compound & space group & case & theory & remark & result & measured \\
\hline
AlAuCo & P3m1, #156 & - & EAM (force field) & doubtful: it relaxed to a cell whose proportions differ from the given one's by over 8% & V/N 15.0 Å3/atom & - \\
CaCl$_{8}$Li$_{6}$ & Fm$\bar{3}$m, #225 & - & DFT (LDA) & - & formation energy -2.12 eV per atom & - \\
Ti6C5 & C2/m & - & DFT (LDA) & - & density of states within about 0.4 eV of the Fermi energy 0.328 states/eV per atom & - \\
GaAlNP & Pmm2 & -0.5% biaxial strain in the (001) plane & DFT-PBE & - & V/N 15.4 Å3/atom & - \\
W3MoS8 & Pmm2 & - & rev-vdW-DF2 & - & volumetric mass density 6.970 g/cm3; mean nearest-neighbour (NN) spacing 2.414 Å; a-axis length 3.170 Å; b-axis length 12.37 Å; cell parameter along the c axis 5.490 Å; mean bond length between the S site and its 3 nearest neighbours 2.415 Å & - \\
L12 MnNi3 & Pm-3m & - & WC & - & net magnetization 1.10 μB per atom & saturation moment per atom = 1.1 μB (Cu3Au(L1_2) type, ordered, extrapolated to 0 K, highest reported value) \\
MgS$_{2}$ & R$\bar{3}$m, #166 & - & DFT-PBEsol & doubtful & static dielectric constant 9.1 & - \\
B2 RuSc & Pm$\bar{3}$m, #221 & - & DFT-PBE & - & bulk modulus B 143 GPa & - \\